Computed values

Tb3PmLi4Te8 (R-3m) was studied in r2SCAN+rVV10 shifted to the HSE06 gap, where its real part of the refractive index at 589 nm with the electric field perpendicular to c equals 3.32 and its n (E ∥ c, λ = 589 nm) equals 3.05.
(VO)2F4·3H2O (C2/c) was studied in r2SCAN+U+rVV10 shifted to the HSE06 gap, where its refractive index n for 589 nm light polarised at 33° to the c axis equals 1.55, its refractive index n_b at 589 nm equals 1.64 and its refractive index at 589 nm in a direction 20° from the a axis equals 1.79.
Y6UO12 (R-3) was studied in r2SCAN shifted to the HSE06 gap, where its real part of the refractive index at 589 nm with the electric field perpendicular to c equals 2.01 and its n (E ∥ c, λ = 589 nm) equals 1.96.
Within r2SCAN shifted to the HSE06 gap, AgSb2O6 (C2/m) is found to have a refractive index n_b at 589 nm of 2.80, a refractive index n for 589 nm light polarised at 40° to the c axis of 3.39 and a refractive index at 589 nm in a direction 46° from the a axis of 6.58.
Within r2SCAN+rVV10 shifted to the HSE06 gap, C4H16B10 (C2/c) is found to have a refractive index n_b at 589 nm of 1.75, a n (E ∥ c, λ = 589 nm) of 1.76 and a refractive index at 589 nm normal to the bc plane of 1.78.
B8O (Cm) was studied in r2SCAN shifted to the HSE06 gap, where its refractive index n for 589 nm light polarised at 3° to the c axis equals 2.57, its n(589 nm) nearly ⊥ bc equals 2.58 and its refractive index n_b at 589 nm equals 2.58.
Within r2SCAN shifted to the HSE06 gap, Nd3TaO7 (C2221) is found to have a n_a(589 nm) of 2.07, a refractive index n_b at 589 nm of 2.07 and a n (E ∥ c, λ = 589 nm) of 2.03.
Within r2SCAN shifted to the HSE06 gap with spin–orbit coupling, YTl2KCl6 (P21/c) is found to have a refractive index approximately perpendicular to (001) at a wavelength of 589 nm of 1.88, a refractive index at 589 nm in a direction 10° from the a axis of 1.89 and a refractive index n_b at 589 nm of 1.90.